DFT results

r²SCAN+rVV10 run on C₇H₄FeN₃O₂S₂ (P1̄, triclinic) finished: magnetic moment per atom = 0.0 μB per atom
r²SCAN+U run on CsZnMnF₆ (Imma, orthorhombic) finished: magnetic moment per atom = 0.0 μB per atom
DFT (r2SCAN) run on Cu₁₀ZnFe₄Sn₅S₂₀ (I4̄2m, tetragonal) finished: magnetic moment per atom = 0.0 μB per atom
r²SCAN+U run on Ba₂MnSi₂O₇Cl (P4bm, tetragonal) finished: magnetic moment per atom = 0.0 μB per atom
r²SCAN+rVV10 run on Ba₆P₂SBr₂ (C2/m, monoclinic) finished: magnetic moment per atom = 0.1 μB per atom
r²SCAN+rVV10 run on NaPuTeSe (R3m, rhombohedral) finished: magnetic moment per atom = 1.2 μB per atom
r²SCAN+U run on MnInCr₂O₆ (P1, triclinic) finished: magnetic moment per atom = 0.0 μB per atom
DFT (r2SCAN) run on ScMg (P4/nmm, tetragonal) finished: magnetic moment per atom = 0.2 μB per atom
DFT (r2SCAN) run on NiTiVS₄ (Imma, orthorhombic) finished: magnetic moment per atom = 0.1 μB per atom
r²SCAN+rVV10 run on Li₂Tl₂USe₄ (C2/m, monoclinic) finished: magnetic moment per atom = 0.2 μB per atom
r²SCAN+U+rVV10 run on Hg₃MoTe₂F₆ (C2/m, monoclinic) finished: magnetic moment per atom = 0.2 μB per atom
r²SCAN+U run on PbMgCoF₆ (P3̄1c, trigonal) finished: magnetic moment per atom = 0.3 μB per atom